Calculations on orthorhombic ScIn$_{2}$S$_{4}$ (Imma) with r2SCAN yield a phonon-limited resistivity at 300 K along the best direction in r2SCAN of 152.45 μΩ cm, a ratio of the highest to the lowest resistivity by direction in r2SCAN of 1.20, a phonon-limited resistivity at 77 K by Ziman's formula in r2SCAN of 30.21 μΩ cm, a rise of the phonon-limited resistivity with temperature at 300 K in r2SCAN of 0.355 % per K, a Drude lifetime of the electrons at 300 K in r2SCAN of 3.5 fs and a plasma energy in r2SCAN of 2.92 eV.

With r2SCAN, we obtain for monoclinic Mn$_{3}$FeNi$_{6}$ (Pm) a shear modulus of 76 GPa and a Young's modulus of 199 GPa.